Calculated properties

- fluorinated rutile SnO2(110) (9.3 F/nm²), top Sn atom (originally bonded to 5 O and 1 F) carrying 4 OiPr (the surface has 4 F fewer), 1.29 nm² surface cell: r2SCAN+rVV10 (remark: a state may be metastable; crowded by its periodic images; sensitive to the slab's thickness) QTAIM charge of the Sn atom 2.47 e, total ligand charge by Bader partitioning -2.25 e, displacement of the Sn atom toward the vacuum 2.33 Å, length of the shortest bond between Sn and a surface atom 2.05 Å, number of bonds still linking the Sn atom to the surface 1
- hydroxylated anatase TiO2(001) surface (4.7 terminal OH/nm²), surface O atom (bonded to Ti, and to Zr of the adsorbate; 0.5 Å below the adsorbate-free surface's top heavy atom) beside the adsorbed product of the step O-H* + ZrCl4 → O-ZrCl3* + HCl, adsorption density 0.78 nm⁻²: r2SCAN+rVV10 (remark: the real surface's full reconstruction is left out; the product may have lower forms) d(O–Ti) 1.79 Å, O–Zr(ads) bond length 1.95 Å
- pseudomorphic Al0.25Ga0.75N on GaN(0001), Ga atom (bonded to 3 N at 1.86 to 1.87 Å; 2.4 Å from the defect's centre; 6.0 Å into the GaN from the interface at the Ga face (0001) of GaN) at an N vacancy (charge +3; 6.2 Å into the GaN from the interface at the N face (000-1) of GaN) in a stack: r2SCAN ΔSCF on HSE06 geometries (remark: atoms' shifts narrowly missed their lab check; one small model of the interface; the alloy is an ordered stand-in; a final state kept from drawing electrons into an empty level) Ga 2p binding energy shift referenced to the average in the interior of defect-free GaN 1.80 eV
- the reaction cyclo[CH2CH2CH2CH2CH2CH]* → cyclo[CH2CH2CH2CH2CHCH]* + H* on Ir(100): RPBE//rev-vdW-DF2 activation energy from the adsorbed reactant 0.43 eV
- gaseous P(OH)(OiPr)2, name: hydroxydiisopropoxyphosphine: binary-encounter-Bethe (BEB) theory on G0W0 levels//ωB97X-D3(BJ) (remark: not checked against measurements) rate coefficient for ionization by electron impact (Maxwell–Boltzmann distribution, k_BT_e = 2 eV) 4.3e-16 m³/s, rate coefficient for ionization by electron impact (Maxwell–Boltzmann distribution, k_BT_e = 3 eV) 3.9e-15 m³/s, rate coefficient for ionization by electron impact (Maxwell–Boltzmann distribution, k_BT_e = 5 eV) 2.9e-14 m³/s, rate coefficient for ionization by electron impact (Maxwell–Boltzmann distribution, k_BT_e = 10 eV) 1.6e-13 m³/s
- hydrolysis of the Si–O bond in the SiO2 cluster model Si(OSiH3)2(OH)-OH by H2O in aqueous solution, pure water, 3 explicit water molecules added, via the associative pathway: ωB97M-V/SMD//B3LYP-D4 (remark: this method missed its lab check) electronic energy of INT3 (adduct) relative to the separated reactants -9.4 kJ mol⁻¹, electronic energy of TS4 (Si–O bond cleavage) relative to the separated reactants -4.3 kJ mol⁻¹, E_elec(PC) rel. to isolated reactants -42.3 kJ mol⁻¹
- oxygen vacancy (V_O) close to the interface of ZnO(11-20) with amorphous Al2O3, 5.5 Å into the ZnO from interface 1, total charge +2, reaction: H in the O vacancy + H on a nearby anion → the vacancy + H2: HISS + transition-state theory with a kT/h prefactor (remark: one path at one site in one model; not checked against measurements) common logarithm of the zero-point-corrected back-reaction rate in s⁻¹ at 125 °C 7.1, common logarithm of the zero-point-corrected back-reaction rate in s⁻¹ at 400 °C 9.7
- ordered Hf0.5Zr0.5O2 (space group Pc), C-Sr pair (C_O–Sr_Hf), polar orthorhombic phase, Hf and Zr in alternate (001) planes, charge +1, spin 1/2, on the O site with 2 Hf and 2 Zr at a mean 2.19 Å, about C1 symmetry, nucleus: Zr with 6 O at 2.03 to 2.31 Å and 1 C at 2.28 Å, 2.28 Å from the atom with the most spin: HSE06 (remark: this charge is never the stable one; the isotropic part is numerically unsure by about 3 MHz; the isotropic part lacks core polarization) ⁹¹Zr principal hyperfine coupling constant of smallest magnitude -7.40 MHz, A(⁹¹Zr) principal value (middle in magnitude) -12.4 MHz, largest-magnitude principal value of the ⁹¹Zr hyperfine tensor -46.7 MHz